Computed values

monoclinic ordered Mg0.5Zn1.5SiO4 (C2), neutral lithium interstitial defect (Li_i), 28-atom cell, from the pure elements / DFT-PBEsol / E_f 0.91 eV
triclinic GaAl2N2As (P1), neutral arsenic vacancy (VAs) (site 1 of 2), 24-atom cell, from the pure elements / MS-PBEl (remark: doubtful: it includes the strain energy of another functional's geometry) / E_f 0.97 eV
tetragonal MgCoB (magnesium cobalt boride) (P4/nmm), neutral magnesium vacancy (VMg), 24-atom cell, from the pure elements / r²SCAN+rVV10 / E_f 1.72 eV
tetragonal Ir3Ni intermetallic (P4/mmm), neutral nickel vacancy (VNi), 32-atom cell, Ir-rich / DFT-r2SCAN / E_f 1.77 eV
tetragonal YbRu2Si2 (ytterbium ruthenium silicide) (I4/mmm), neutral ruthenium vacancy (VRu), 25-atom cell, from the pure elements / revTPSS (remark: doubtful: it includes the strain energy of another functional's geometry) / E_f 2.58 eV
Pb4Cd3SnSe8 (Pm), neutral Se vacancy (site 5 of 8), 32-atom cell, from the pure elements / r²SCAN+rVV10 (remark: doubtful: it includes the strain energy of another functional's geometry) / E_f 2.25 eV
orthorhombic ordered Sc0.5In0.5N (Pmc21), neutral nitrogen vacancy (VN) (site 2 of 2), 32-atom cell, from the pure elements / DFT-r2SCAN / E_f 2.67 eV
trigonal ordered NbMoS3.5Se0.5 (P3m1), neutral sulfur vacancy (VS) (site 7 of 7), 36-atom cell, from the pure elements / vdW-DF (remark: doubtful: it includes the strain energy of another functional's geometry) / E_f 2.53 eV
tetragonal HfZrBi intermetallic (I4mm), neutral zirconium vacancy (VZr), 27-atom cell, from the pure elements / PET-MAD-S 1.6 (machine-learned potential) / E_f 1.98 eV
tetragonal LaVNiP2 (lanthanum vanadium nickel phosphide) (I-4m2), neutral lanthanum vacancy (Vac_La), 25-atom cell, from the pure elements / DFT-r2SCAN (remark: doubtful: it includes the strain energy of another functional's geometry) / E_f 3.36 eV
trigonal Sr2NiCu3Si2 (strontium nickel copper silicide) (P3m1), neutral boron interstitial defect (B_i), 32-atom cell, from the pure elements / PET-MAD-S 1.6 (machine-learned potential) / E_f 1.40 eV
tetragonal Ag3CuIn8 intermetallic (P422), neutral silver vacancy (VAg) (site 3 of 3), 24-atom cell, from the pure elements / MACE-MPA-0 (machine-learned potential) / E_f 0.41 eV
cubic Au4In7Bi intermetallic (P-43m), neutral gold self-interstitial (Au_i), 24-atom cell, from the pure elements / WC (remark: doubtful: it includes the strain energy of another functional's geometry) / E_f 0.73 eV
cubic Mg2Pt6B (magnesium platinum boride) (Fm-3m), neutral boron vacancy (VB), 36-atom cell, from the pure elements / rev-vdW-DF2 (remark: doubtful: it includes the strain energy of another functional's geometry) / E_f 1.41 eV
AgGa4Al3 (P-1), neutral Al vacancy (10-fold site), 32-atom cell, from the pure elements / SevenNet-0 (machine-learned potential) (remark: doubtful: the cells may differ in a second way, such as a distortion that only some of them made, so their differences needn't come from the stated change) / E_f 0.01 eV
GaAlP2 (Pmm2), neutral P-on-Al antisite (site 1 of 2), 48-atom cell, from the pure elements / DFT-HSE06 / E_f 3.62 eV
tetragonal ordered K0.5Na0.5MgP (P4mm), neutral magnesium self-interstitial (Mg_i), 24-atom cell, from the pure elements / MACE-MPA-0+D3(BJ) (machine-learned potential) / E_f 1.78 eV
tetragonal ScPt12Sn3 intermetallic (P4/mmm), neutral hydrogen interstitial defect (H_i), 32-atom cell, from the pure elements / DFT-PBEsol / E_f 0.30 eV
monoclinic RbLiCdS2 (rubidium lithium cadmium sulfide) (C2/m), neutral sulfur vacancy (VS) (5-fold site), 30-atom cell, from the pure elements / DFT-HSE06 (remark: doubtful: it includes the strain energy of another functional's geometry) / E_f 3.11 eV
ZrTi3Pd12 (P4/mmm), neutral Pd vacancy (site 3 of 5), 32-atom cell, from the pure elements / r²SCAN+SOC (remark: doubtful: it includes the strain energy of another functional's geometry) / E_f 2.28 eV
YCo4Ga8 (I4/mmm), neutral H interstitial, 26-atom cell, from the pure elements / DFT (LDA) (remark: doubtful: it includes the strain energy of another functional's geometry) / E_f -0.33 eV
monoclinic ordered Sn0.5Ge0.5Te (C2), neutral tin vacancy (VSn) (site 3 of 3), 36-atom cell, from the pure elements / PET-OMat-S (machine-learned potential) / E_f 0.56 eV
rhombohedral Sc4Rh2CoPd intermetallic (R-3m), neutral boron interstitial defect (B_i), 32-atom cell, from the pure elements / DFT-HSE06 (remark: doubtful: it includes the strain energy of another functional's geometry) / E_f 1.26 eV
orthorhombic Ta5V5Si6 (tantalum vanadium silicide) (Amm2), neutral nitrogen interstitial defect (N_i), 32-atom cell, from the pure elements / DFT-PBEsol / E_f -3.68 eV
ZrWMoS6 (zirconium tungsten molybdenum sulfide), neutral sulfur vacancy (VS) (next to 1 Mo and 2 Zr) in a sheet, 27-atom cell, from the pure elements / mBEEF (remark: doubtful: it includes the strain energy of another functional's geometry) / E_f 2.20 eV
monoclinic ordered Sr0.75Ca0.25Rh2 (Cm), neutral strontium vacancy (VSr) (next to 12 Rh and 4 Sr), 36-atom cell, from the pure elements / r²SCAN+D3(BJ) (remark: doubtful: it includes the strain energy of another functional's geometry) / E_f 3.13 eV
monoclinic Ti3VGe4Si4 (C2), neutral hydrogen interstitial defect (H_i), 36-atom cell, from the pure elements / DFT-HSE06 (remark: doubtful: it includes the strain energy of another functional's geometry) / E_f 0.63 eV
Hf2TaNb3C6 (P-3m1), neutral C vacancy (next to 3 Hf and 3 Nb), 48-atom cell, from the pure elements / PET-OMAD-S (machine-learned potential) / E_f 0.92 eV
trigonal Pb2SnSe2Te (P3m1), neutral selenium-on-tellurium antisite defect (SeTe), 24-atom cell, from the pure elements / DFT-HSE06 / E_f -0.22 eV
monoclinic La5YIn6 intermetallic (C2/m), neutral indium vacancy (VIn) (next to 6 In, 7 La and 1 Y), 24-atom cell, from the pure elements / DFT-r2SCAN / E_f 1.61 eV
monoclinic TiCu6Al6 intermetallic (C2/m), neutral copper vacancy (VCu) (site 1 of 2), 26-atom cell, from the pure elements / MACE-MPA-0 (machine-learned potential) / E_f 1.13 eV
tetragonal TiAu2Sn intermetallic (P4/mmm), neutral tin-on-gold antisite defect (SnAu), 32-atom cell, from the pure elements / DFT-HSE06 (remark: doubtful: it includes the strain energy of another functional's geometry) / E_f 0.09 eV